Simulation summary

HfLa (Pm-3m) by HSEsol → single-crystal elastic constant C11 43.92 GPa, single-crystal elastic constant C12 66.41 GPa, single-crystal elastic constant C44 46.75 GPa
ZrTeClI (R3m) by r2SCAN+D3(BJ) (remark: doubtful: the cell is unstable against strain in DFT) → single-crystal elastic constant C11 61.14 GPa, single-crystal elastic constant C12 68.82 GPa, single-crystal elastic constant C13 9.65 GPa, single-crystal elastic constant C33 24.52 GPa, single-crystal elastic constant C44 6.53 GPa
InSbSe2 (P4/mmm) by DFT (PBEsol) (remark: doubtful: the cell is unstable against strain in DFT) → single-crystal elastic constant C11 65.98 GPa, single-crystal elastic constant C12 72.74 GPa, single-crystal elastic constant C13 46.08 GPa, single-crystal elastic constant C33 96.89 GPa, single-crystal elastic constant C44 7.51 GPa
NiPdScZn (F-43m) by PET-OMat-S (machine-learned potential) → single-crystal elastic constant C11 118.4 GPa, single-crystal elastic constant C12 124.8 GPa, single-crystal elastic constant C44 53.08 GPa
Al3Ni4MgCa2 (P-4m2) by MACE-MPA-0 (machine-learned potential) → single-crystal elastic constant C11 108.0 GPa, single-crystal elastic constant C12 34.83 GPa, single-crystal elastic constant C13 59.47 GPa, single-crystal elastic constant C33 94.57 GPa, single-crystal elastic constant C44 -28.35 GPa
TiRhAgAl (I-4m2) by HSE06 hybrid DFT (remark: doubtful: the cell is unstable against strain in DFT) → single-crystal elastic constant C11 125.4 GPa, single-crystal elastic constant C12 210.3 GPa, single-crystal elastic constant C13 135.4 GPa, single-crystal elastic constant C33 216.9 GPa, single-crystal elastic constant C44 15.59 GPa
Ag2Au5Fe (I4/mmm) by SevenNet-0 (machine-learned potential) → single-crystal elastic constant C11 109.6 GPa, single-crystal elastic constant C12 113.2 GPa, single-crystal elastic constant C13 111.6 GPa, single-crystal elastic constant C33 142.2 GPa, single-crystal elastic constant C44 -12.57 GPa
PdSc5Si4 (P4/mmm) by PET-OMat-S (machine-learned potential) (remark: doubtful: the cell is unstable against strain in DFT) → single-crystal elastic constant C11 73.56 GPa, single-crystal elastic constant C12 150.0 GPa, single-crystal elastic constant C13 61.30 GPa, single-crystal elastic constant C33 126.5 GPa, single-crystal elastic constant C44 24.78 GPa
AgBr3 (R-3m) by r2SCAN meta-GGA → single-crystal elastic constant C11 25.67 GPa, single-crystal elastic constant C12 16.57 GPa, single-crystal elastic constant C13 29.16 GPa, single-crystal elastic constant C33 101.7 GPa, single-crystal elastic constant C44 -3.32 GPa
Lu2AsBi (P4/nmm) by r2SCAN meta-GGA (remark: doubtful: the cell is unstable against strain in DFT) → single-crystal elastic constant C11 -128.9 GPa, single-crystal elastic constant C12 239.9 GPa, single-crystal elastic constant C13 32.31 GPa, single-crystal elastic constant C33 65.18 GPa, single-crystal elastic constant C44 -1.72 GPa
Bi2AlSe4 (R-3m), keeping the InBi2Se4 lattice by GFN1-xTB (tight binding) → single-crystal elastic constant C11 35.00 GPa, single-crystal elastic constant C12 34.90 GPa, single-crystal elastic constant C13 3.65 GPa, single-crystal elastic constant C33 9.48 GPa, single-crystal elastic constant C44 3.50 GPa
Mo6InSi (P4/mmm), on the lattice of Mo6AlSi by PET-OMAD-S (machine-learned potential) → single-crystal elastic constant C11 275.2 GPa, single-crystal elastic constant C12 281.6 GPa, single-crystal elastic constant C13 249.4 GPa, single-crystal elastic constant C33 288.8 GPa, single-crystal elastic constant C44 89.04 GPa
TaHfF6 (Fm-3m) by DFT (PBEsol) (remark: doubtful: the cell is unstable against strain in DFT) → single-crystal elastic constant C11 286.8 GPa, single-crystal elastic constant C12 20.14 GPa, single-crystal elastic constant C44 -13.40 GPa
TaNi (Pm-3m) by DFT (PBEsol) (remark: doubtful: the cell is unstable against strain in DFT) → single-crystal elastic constant C11 208.2 GPa, single-crystal elastic constant C12 241.9 GPa, single-crystal elastic constant C44 35.51 GPa
Zn6NPBi2 (Fm-3m) by PET-OMat-S (machine-learned potential) → single-crystal elastic constant C11 68.21 GPa, single-crystal elastic constant C12 62.73 GPa, single-crystal elastic constant C44 -5.74 GPa
CrLiTe2 (R-3m) by r2SCAN meta-GGA (remark: doubtful: the cell is unstable against strain in DFT) → single-crystal elastic constant C11 64.03 GPa, single-crystal elastic constant C12 16.14 GPa, single-crystal elastic constant C13 16.11 GPa, single-crystal elastic constant C33 107.5 GPa, single-crystal elastic constant C44 -7.58 GPa
Ga2ZnY (P4/nmm) by PET-OMAD-S (machine-learned potential) → single-crystal elastic constant C11 107.6 GPa, single-crystal elastic constant C12 57.87 GPa, single-crystal elastic constant C13 56.69 GPa, single-crystal elastic constant C33 57.17 GPa, single-crystal elastic constant C44 -50.74 GPa
CdCuLaAs2 (P3m1) by DFT (PBEsol) → single-crystal elastic constant C11 140.7 GPa, single-crystal elastic constant C12 42.18 GPa, single-crystal elastic constant C13 36.89 GPa, single-crystal elastic constant C33 73.86 GPa, single-crystal elastic constant C44 -1.39 GPa
PtMoW2 (R-3m) by MACE-MPA-0 (machine-learned potential) → single-crystal elastic constant C11 215.5 GPa, single-crystal elastic constant C12 239.1 GPa, single-crystal elastic constant C13 167.4 GPa, single-crystal elastic constant C33 356.7 GPa, single-crystal elastic constant C44 -184.7 GPa
InKO2 (R-3m) by r2SCAN meta-GGA (remark: doubtful: the cell is unstable against strain in DFT) → single-crystal elastic constant C11 150.6 GPa, single-crystal elastic constant C12 54.36 GPa, single-crystal elastic constant C13 31.00 GPa, single-crystal elastic constant C33 266.6 GPa, single-crystal elastic constant C44 -40.71 GPa
AuVO3 (R-3) by PET-MAD-S 1.6 (machine-learned potential) (remark: doubtful: the cell is unstable against strain in DFT) → single-crystal elastic constant C11 199.8 GPa, single-crystal elastic constant C12 118.0 GPa, single-crystal elastic constant C13 103.1 GPa, single-crystal elastic constant C33 238.6 GPa, single-crystal elastic constant C44 -16.83 GPa
AgBiTe2 (I-42d) by DFT (PBEsol) (remark: doubtful: the cell is unstable against strain in DFT) → single-crystal elastic constant C11 42.78 GPa, single-crystal elastic constant C12 38.05 GPa, single-crystal elastic constant C13 37.95 GPa, single-crystal elastic constant C33 45.40 GPa, single-crystal elastic constant C44 -13.59 GPa
Hf3Nb3Ru4Ir2 (P4/mmm) by SevenNet-l3i5 (machine-learned potential) (remark: doubtful: the cell is unstable against strain in DFT) → single-crystal elastic constant C11 291.7 GPa, single-crystal elastic constant C12 178.0 GPa, single-crystal elastic constant C13 210.7 GPa, single-crystal elastic constant C33 239.1 GPa, single-crystal elastic constant C44 57.49 GPa
Y2S2Te (I4/mmm) by DFT (PBEsol) (remark: doubtful: the cell is unstable against strain in DFT) → single-crystal elastic constant C11 75.71 GPa, single-crystal elastic constant C12 48.60 GPa, single-crystal elastic constant C13 19.24 GPa, single-crystal elastic constant C33 90.75 GPa, single-crystal elastic constant C44 -20.38 GPa